First-principles data

TiTaGe2 in Cmmm, orthorhombic was studied in PET-OMat-S (machine-learned potential), where its mean atomic volume equals 16.7 Å3/atom.
Ni2SeO4 in P4122, tetragonal was studied in r2SCAN, where its net spin moment equals 0.00 Bohr magnetons per atom.
TaNb2AsP2 in Cm, monoclinic was studied in PET-OMat-S (machine-learned potential), where its mean atomic volume equals 16.6 Å3/atom.
Measurements on Ni (fcc, Fm-3m) find a saturation moment per atom of 0.606 μB (0 K). Within LDA, fcc nickel (moments aligned ferromagnetically) is found to have a net spin moment of 0.64 Bohr magnetons per atom.
Within PBEsol, sodium chromite in C2/m, monoclinic is found to have a max. atomic spin moment m_s of 2.682 μ_B.
Within PBEsol, a sheet of As2S3 (on the lattice of As2Se3) is found to have an electron affinity of 5.09 eV.
Within PBEsol, HfZrTi2O8 in P-4m2 (-1.6% biaxial strain in the (110) plane) is found to have a mean atomic volume of 12.5 Å3/atom.
BeZn2S2Se in Imm2, orthorhombic was studied in PET-MAD-S 1.6 (machine-learned potential), where its mean atomic volume equals 18.7 Å3/atom.